First-principles data

[HSE06-D3(BJ)//r2SCAN+rVV10] OH-terminated α-cristobalite SiO2(101) (4.9 single silanols/nm²), etch step (*NH)3SiF + HF(g) + NH3(g) → (*NH)2SiF2 + *NH2 + NH3(g) (HF breaking the Si-N back bond, with NH3 as the proton's relay; NH in place of three of the site's O neighbours), surface unit cell of 1.63 nm² (remark: r2SCAN+rVV10 missed its lab check on barriers; a higher saddle may lie on the way; the saddle covers only a later part of the step; the saddle covers only part of the step): Ea from the adsorbed state = 0.97 eV, energy of the transition state relative to the isolated reactants = -0.53 eV, energy barrier of the back reaction from the adsorbed products = 0.51 eV, overall energy barrier, desorption included (largest energy rise from any state to any later state) = 1.07 eV